{"formula": "Au4CdHgBr8", "sg": "Amm2", "case": "at the lattice parameters of Ag4CdHgBr8", "xc": "r²SCAN", "mean distance to the nearest neighbour [Å]": 2.508, "mean distance from the Au site to its 4 nearest neighbours [Å]": 2.685}
{"formula": "Nb3Co3Ge2Si", "sg": "P-62m", "case": "on the lattice of Nb3Ru3Ge2Si", "xc": "PBEsol", "mean distance to the nearest neighbour [Å]": 2.515, "mean distance from the Co site to its 12 nearest neighbours [Å]": 2.740}
{"formula": "Lu4CSeS", "sg": "Imma", "case": "on the lattice of Y4CSeS", "xc": "PBEsol", "mean distance to the nearest neighbour [Å]": 2.523, "mean distance from the Lu site to its first shell of neighbours [Å]": 2.649}
{"formula": "La2Hf2O7", "sg": "P21", "case": "at the lattice parameters of La2Ti2O7", "xc": "r²SCAN", "mean distance to the nearest neighbour [Å]": 2.045, "mean distance from the Hf site to its 6 nearest neighbours [Å]": 2.039}
{"formula": "ScKS2O8", "sg": "C2/m", "case": "at the lattice parameters of ScAgS2O8", "xc": "r²SCAN", "mean distance to the nearest neighbour [Å]": 1.604, "mean distance from the K site to its 2 nearest neighbours [Å]": 2.574}
{"formula": "CrIr3Ru2", "sg": "Amm2", "case": "-1.5% [010] uniaxial strain, lateral dimensions fixed", "xc": "r²SCAN", "mean distance to the nearest neighbour [Å]": 2.626, "shortest distance from Ru to its first shell of neighbours [Å]": 2.608, "longest distance from Ru to its first shell of neighbours [Å]": 2.730}
{"formula": "Ag4CuIn3", "sg": "P3m1", "case": "(11-20) biaxial strain, ε∥ = +1.6%, ε⊥ = 0", "xc": "r²SCAN", "mean distance to the nearest neighbour [Å]": 2.871, "shortest distance from Cu to its first shell of neighbours [Å]": 2.690, "longest distance from Cu to its first shell of neighbours [Å]": 2.757}
{"formula": "Au3BiSe4", "sg": "I-42m", "case": "at the lattice parameters of Ag3BiSe4", "xc": "r²SCAN", "mean distance to the nearest neighbour [Å]": 2.613, "mean distance from the Au site to its 4 nearest neighbours [Å]": 2.586}
{"formula": "Zn4Pd6SnPb", "sg": "C2/m", "case": "at the lattice parameters of Mg4Pd6SnPb", "xc": "r²SCAN", "mean distance to the nearest neighbour [Å]": 2.640, "mean distance from the Zn site to its 14 nearest neighbours [Å]": 2.959}
{"formula": "Sr2IrPtGa4", "sg": "Amm2", "case": "+1.5% biaxial strain in the (001) plane, other dimensions held", "xc": "r²SCAN", "mean distance to the nearest neighbour [Å]": 2.705, "shortest distance from Ir to its first shell of neighbours [Å]": 2.570, "longest distance from Ir to its first shell of neighbours [Å]": 2.581}
{"formula": "Ni2AuCuIn8", "sg": "P422", "case": "+1.5% shear strain between [001] and [110]", "xc": "r²SCAN", "mean distance to the nearest neighbour [Å]": 2.696, "shortest distance from Cu to its first shell of neighbours [Å]": 2.655, "longest distance from Cu to its first shell of neighbours [Å]": 2.949}
{"formula": "MnPdSeS3", "sg": "Cm", "case": "+1.6% [010] uniaxial strain, lateral dimensions fixed", "xc": "r²SCAN+rVV10", "mean distance to the nearest neighbour [Å]": 2.376, "shortest distance from Pd to its first shell of neighbours [Å]": 2.396, "longest distance from Pd to its first shell of neighbours [Å]": 2.499}
{"formula": "InAlS2", "sg": "Cm", "case": "at the lattice parameters of InAlSe2", "xc": "r²SCAN", "mean distance to the nearest neighbour [Å]": 2.446, "mean distance from the S site to its 2 nearest neighbours [Å]": 2.281}
{"formula": "Rh4AuCd3", "sg": "P4/mmm", "case": "at the lattice parameters of Rh4AuIn3", "xc": "r²SCAN", "mean distance to the nearest neighbour [Å]": 2.761, "mean distance from the Cd site to its 8 nearest neighbours [Å]": 2.771}
{"formula": "Au2GaBSe4", "sg": "Ama2", "case": "on the lattice of Ag2GaBSe4", "xc": "PBEsol", "mean distance to the nearest neighbour [Å]": 2.240, "mean distance from the Au site to its 4 nearest neighbours [Å]": 2.576}
{"formula": "Cs2KSnOF5", "sg": "I4mm", "case": "-2.4% uniaxial strain along [110], other dimensions held", "xc": "HSE06", "mean distance to the nearest neighbour [Å]": 2.289, "shortest distance from Sn to its first shell of neighbours [Å]": 1.896, "longest distance from Sn to its first shell of neighbours [Å]": 2.049}